compound, case, method, remark, result
zinc blende AlN with Gd on 16.7% of the cation sites, "stress-free, one quasi-random Al40Gd8N48 cell", r²SCAN, not checked against measurements, lattice parameter a 4.526 Å
4H-SiC, "interstitial hydrogen neighboring a magnesium-on-silicon substitution (H_i–Mg_Si), 4H polytype, charge 0, spin 1/2, on the quasi-cubic site of Si, about C1 symmetry, nucleus: Si with 4 C at 1.85 to 1.89 Å, 1.85 Å from the atom with the most spin, the higher in isotropic coupling's size of 2 such", PBEsol on HSE06 geometries, the isotropic part lacks core polarization, Si-29 contact hyperfine constant 16.5 MHz; ²⁹Si dipolar hyperfine coupling T (A∥ = a_iso + 2T) -1.40 MHz
a-InGaZnO4 (cooling rate 270 K/ps), "Zn atom (bonded to 4 O at 1.92 to 2.14 Å), no defects, quench #6", LAK on r²SCAN geometries, such values missed their lab check; a learned potential made the glass, ⁶⁷Zn quadrupolar coupling constant C_Q 24.0 MHz
gaseous Sn(NMe2), name: (dimethylamido)tin, CCSD(T)//ωB97X-D3(BJ), not checked against measurements, vertical ionization energy 6.33 eV; IE_ad 6.31 eV; vertical electron affinity 0.47 eV; adiabatic EA 0.67 eV; anion vertical detachment energy 0.86 eV
gaseous Sb(NMe2)2, -, PBE0-D3(BJ), -, dipole moment μ 0.35 D; energy of the highest occupied molecular orbital -4.67 eV; calculated HOMO-LUMO energy gap 2.66 eV; ZPE 427.1 kJ/mol; absolute entropy at 298 K (standard state) 435 J/(mol K); harmonic IR peak position of the most intense band 2965 cm-1
second intermediate in the aqueous cleavage of the Si-N bond of Si(NH2)3-NH2 (a cluster model of silicon nitride) by HF with H3O⁺, "3 further explicit waters, etchant at 1 mol/L, its parts already together, associative path; at this point: adduct", ωB97M-V/SMD//B3LYP-D4, -, Si-N Wiberg bond order (bond to the leaving group) 0.44; intrinsic atomic orbital (IAO) charge on the Si center 1.76 e; charge of the departing N atom in the intrinsic atomic orbital basis -0.76 e; Wiberg bond index of the newly formed Si–O bond 0.72
amorphous In-Ga-Zn oxide (In:Ga:Zn = 1:3:2), "O atom (neighbours Ga at 1.84 Å (which has 3 O), Zn at 2.15 Å (4 O), In at 2.40 Å (6 O), In at 2.44 Å (6 O); 2.35 Å from the defect) at an O vacancy (charge +1; the missing O was bonded to 1 In and 3 Ga; nearest metals Ga at 1.6 Å, Ga at 1.8 Å, Ga at 2.3 Å, In at 2.4 Å and Ga at 3.2 Å)", HSE06 on r²SCAN geometries, not checked against measurements; a learned potential made the glass; this form is never the stable one in HSE06, isotropic component of the ¹⁷O hyperfine tensor -45.0 MHz; principal ¹⁷O hyperfine coupling constant of smallest magnitude -29.1 MHz; intermediate-magnitude principal component of the oxygen-17 hyperfine interaction -29.4 MHz; ¹⁷O hyperfine principal value (largest in magnitude) -76.5 MHz
amorphous Ga-Zn oxide (Ga:Zn = 1:2), "Zn atom (neighbours O at 1.92, 1.93, 1.94 and 2.28 Å; nearest metal Ga at 2.72 Å; 2.33 Å from the defect) at an O vacancy (charge +1; the missing O was bonded to 1 Ga and 2 Zn; nearest metals Ga at 1.7 Å, Zn at 2.0 Å, Zn at 2.3 Å, Ga at 3.2 Å and Ga at 3.5 Å)", LAK on r²SCAN geometries, a learned potential made the glass; this form is never the stable one in HSE06, N_s↑ − N_s↓ in the atom's PAW sphere -0.002 electrons; p-orbital spin population in the atom's PAW sphere 0.000 electrons; d-orbital spin population in the atom's PAW sphere 0.008 electrons
removal of CO from gaseous FeI2(CO)2 to leave FeI2(CO), -, ωB97M-V//ωB97X-D3(BJ), not checked against measurements; a ground state's spin is unsure, BDE at 0 K 0.54 eV
"the second transition state in the aqueous oxidation of the Si-Si bond of Si(OH)-Si at a corner of a ten-atom cage cut from silicon and capped with H, as on a (111) face (a cluster model of silicon) by HO2⁻", "3 further explicit waters, etchant at 1 mol/L, multistep oxidation; at this point: Si-O forms, Si-Si breaks, O-O breaks and H transfer", ωB97M-V/SMD//B3LYP-D4, -, Si-Si Wiberg bond order (bond to the leaving group) 0.60; intrinsic atomic orbital (IAO) charge on the Si center 0.85 e; charge of the departing Si atom in the intrinsic atomic orbital basis 0.10 e
amorphous SiO2 functionalized with 4.1 Si-CH3 groups per square nanometer, "reaction RuO4 → RuO4* (with its Ru=O added across a bond of the surface's Si, which opens), in-plane cell area 1.45 nm², pressure of the gas 10 Pa", transition-state theory on optB88-vdW//r²SCAN+rVV10, "r2SCAN+rVV10 missed its lab check on sticking probabilities; a lower, reacted state exists; may include the release of crowding strain; one patch of a glass that a learned potential made; the product can fall back, so it assumes a further step that takes 1 s; the slab may have a lower form; with estimated vibrations", "log10 of the net rate per site in s⁻¹ at 150 °C, ignoring competing reactions -18.0; log10 of the net rate per site in s⁻¹ at 250 °C, ignoring competing reactions -17.0; log10 of the net rate per site in s⁻¹ at 350 °C, ignoring competing reactions -16.2; log10 of the net rate per site in s⁻¹ at 450 °C, ignoring competing reactions -15.7"
Ga2O3 with an amorphous structure, "O atom (bonded to 4 Ga; 3.16 Å from the defect) at an O vacancy holding one H (charge -1; as H on metal; the missing O was bonded to 3 Ga; nearest metals Ga at 1.7 Å, Ga at 1.9 Å, Ga at 2.3 Å, Ga at 3.4 Å and Ga at 3.6 Å)", r²SCAN, "such values missed their lab check; a learned potential made the glass; metals trap two of the electrons, and in HSE06 such forms are almost never as stable as charge +1", ¹⁷O NMR quadrupolar coupling parameter C_Q -2.62 MHz; EFG tensor asymmetry 0.82